DFT results

Task: estimate the DFT-PBE result for a (100) slab of Ruddlesden-Popper Rb2CdCl4 (film thickness 10.4 Å).
Answer: EA 2.9 eV

Task: estimate the PBE0@PBE result for a (11-20) slab of ZrSiC2 in P63mc, #186 (film thickness 8.2 Å).
Answer: EA 2.1 eV

Q: What does hybrid DFT (HSE06) give for Ge substituting for Ga in a sheet of GaS (1 in 18)?
A: The EA is 3.8 eV.

Task: estimate the hybrid DFT (HSE06) result for a (100) slab of YSc4N5 in C2/m, #12 (film thickness 14.1 Å).
Answer: EA 3.1 eV

As measured, GaSe (phase not stated) has an electron affinity of 3.35 eV.
Task: estimate the PBE0@PBE result for a sheet of gamma-GaSe in R3m (1 layer).
Answer: EA 3.2 eV

Task: estimate the DFT (r2SCAN) result for a (001) slab of diamond-cubic Ge in Fd-3m, #227 (hydrogen-terminated film, 7.1 Å thick).
Answer: EA 3.2 eV

Task: estimate the LDA+U result for the (11-20) surface of geikielite (MgTiO3) in R-3 (5.1 Å film).
Answer: EA 3.5 eV

Q: What does DFT-PBEsol give for a (010) slab of ordered Sn0.125Si0.875 in Cmm2, #35 (hydrogen-terminated film, 19.0 Å thick)?
A: The EA is 4.0 eV.

Task: estimate the DFT-PBE result for the point defect V_Sn^{0} (next to 5 S and 1 Se) in a sheet of TiSn3S7Se (36 atoms/cell) (remark: doubtful).
Answer: EA 5.5 eV

Task: estimate the DFT-PBEsol result for a (001) slab of Li4PH in I41/a, #88 (film thickness 15.1 Å).
Answer: EA 2.2 eV

Q: What does hybrid DFT (HSE06) give for a sheet of In3AlGa2S6 (remark: doubtful)?
A: The EA is 4.2 eV.

Task: estimate the DFT (LDA) result for the (11-20) surface of TlGaPAs in R3m (6.2 Å film).
Answer: EA 4.8 eV

Task: estimate the DFT (r2SCAN) result for a (010) slab of InSc2BN4 in Cm, #8 (film thickness 5.2 Å) (remark: doubtful: the cells may differ in a second way, such as a distortion that only some of them made, so their differences needn't come from the stated change).
Answer: EA 3.2 eV

Q: What does DFT-PBEsol give for a (11-20) slab of Ga2NP in P3m1, #156 (film thickness 3.6 Å)?
A: The EA is 3.2 eV.

Q: What does DFT-PBEsol give for a (111) slab of vacancy-ordered double perovskite Cs2SnI6 (film thickness 20.9 Å)?
A: The EA is 5.4 eV.

Task: estimate the DFT-PBE result for a (010) slab of PbCl2-type BaF2 (film thickness 4.1 Å).
Answer: EA 1.3 eV

Measurements on SnS2 (P-3m1) find an electron affinity of 4.16 eV (single crystal, 300 K, slight surface contamination, possible band bending, XPS and IPES).
Task: estimate the HSE06@PBE result for a sheet of 4H-SnS2 in P63mc (3 layers).
Answer: EA 5.1 eV

Task: estimate the DFT-PBE result for a slab model of the (110) surface of Si2N2O (approximately 9 Å thick, with As on the outermost N sites).
Answer: EA 4.6 eV

Q: What does DFT (LDA) give for a 2D slab of WSSe in Imm2, #44 (layer count 1)?
A: The EA is 4.0 eV.

Q: What does r2SCAN+D3(BJ) give for a 2D slab of SnSSe in P3m1, #156 (number of layers: 2)?
A: The EA is 5.5 eV.

Task: estimate the DFT-PBE result for a sheet of Pt4O4SeS3 in P3m1 (1 layer) (remark: doubtful).
Answer: EA 4.2 eV

Task: estimate the hybrid DFT (HSE06) result for the point defect V_Sc^{0} in a sheet of GeBiScTe4 (28 atoms/cell) (remark: doubtful: the cell, or its vacuum, may be too small for this result).
Answer: EA 5.0 eV

Task: estimate the DFT-PBE result for a (010) slab of BiSc2N3 in Immm, #71 (film thickness 7.2 Å).
Answer: EA 3.0 eV

Task: estimate the DFT-PBEsol result for the (10-10) surface of hexagonal Li3P in P63/mmc (14.6 Å film).
Answer: EA 3.6 eV